DFT results

crystal, space group, functional, energy of mixing from Ge and Si in the Fd-3m structure [meV/atom]
Si5Ge3, P-43m, revTPSS, 26.21